Calculated properties

When ordered ScAl0.5Ga0.5O3 (space group R3) (+3.6% biaxial strain in the (0001) plane, other dimensions held) is calculated with DFT (PBE) (remark: doubtful), the first-shell O bond distance (max.) is 2.228 Å.

We ran DFT (PBEsol) on TiSi2O6 (space group C222) (-2.25% biaxial strain in the (100) plane) and found that its first-shell O bond distance (max.) is 1.792 Å and its strain perpendicular to the (100) plane is 2.333 %.

When Na2SeO4 (space group Fddd) (+0.8% uniaxial strain along [001]) is calculated with DFT (PBE), the first-shell O bond distance (max.) is 1.676 Å and the average Poisson strain is -0.193 %.

We ran DFT (PBEsol) on ordered Zr0.5Ti0.5O2 (space group C2/m) (+0.8% uniaxial strain along [010]) and found that its first-shell O bond distance (max.) is 2.203 Å and its average Poisson strain is -0.207 %.

We ran DFT (PBE) on Sb3O7F (space group Cmmm) (-1% biaxial strain in the (010) plane) and found that its first-shell O bond distance (max.) is 2.119 Å and its strain perpendicular to the (010) plane is 0.343 %.

We ran DFT (PBEsol) on monoclinic Cd3TeO6 (+1% biaxial strain in the (001) plane) and found that its first-shell O bond distance (max.) is 1.965 Å and its strain perpendicular to the (001) plane is -1.223 %.

When alpha-TeO2 (-3.6% uniaxial strain along [110], other dimensions held) is calculated with DFT (PBEsol), the first-shell O bond distance (max.) is 2.135 Å.

We ran DFT (PBE) on GeSi3O8 (space group C2/m) (-0.5% biaxial strain in the (100) plane) and found that its first-shell O bond distance (max.) is 1.924 Å and its strain perpendicular to the (100) plane is 0.474 %.

When O'3-NaNiO2 (-2.4% biaxial strain in the (001) plane) is calculated with DFT (r2SCAN), the first-shell O bond distance (max.) is 1.885 Å and the strain perpendicular to the (001) plane is 1.573 %.

We ran rev-vdW-DF2 on Sn5O6 (space group P21/c) (+1.2% uniaxial strain along [001]) and found that its first-shell O bond distance (max.) is 2.152 Å and its average Poisson strain is -0.417 %.

When Ta2O5 (space group Pmm2) (-0.8% uniaxial strain along [010]) is calculated with DFT (PBE), the first-shell O bond distance (max.) is 2.157 Å and the average Poisson strain is 0.154 %.

When GeSi2O6 (space group C2) (+3% biaxial strain in the (001) plane) is calculated with DFT (PBEsol) (remark: doubtful), the first-shell O bond distance (max.) is 1.760 Å.